DFT results

According to LDA, the point defect Pb_In (next to 1 As and 3 Sb) in InAlAsSb in P3m1 (1 in 8) (remark: doubtful: it includes the strain energy of another functional's geometry) has a substitution energy of 1.12 eV.

At the HSE06 level, the point defect Lu_La in La₂Sn₂O₇ pyrochlore (1 in 8) shows a substitution energy of 0.17 eV.

According to HSE06, a (10-10) slab of Sc₄Ag₂InAl in R-3m (4.2 Å film) has a density of states within about 0.2 eV of the Fermi level of 0.846 states/eV per atom.

At the MN15-L level, La₂YSbP in Pmc2₁ shows a density of states within about 0.4 eV of the Fermi level of 0.799 states/eV per atom.

According to AM05, Co₄NiCu in P-6 has a density of states within about 0.4 eV of the Fermi level of 1.053 states/eV per atom, a spin polarisation near the Fermi level of -67.30 % and a largest spin moment on one atom of 1.631 μB.

According to r2SCAN, a (010) slab of HfTiN₂ in Pmmn (8.7 Å film) has a density of states within about 0.2 eV of the Fermi level of 0.410 states/eV per atom.

At the PBEsol level, the point defect V_Rh⁰ (7-fold site) in La₃Rh₇Au₂ in C2/m (36-atom cell, from the pure elements) shows a defect formation energy of 1.46 eV.

At the PBEsol level, a (010) slab of Ca₃Zn in Pnma (9.9 Å film) shows a surface energy of 0.58 J/m2.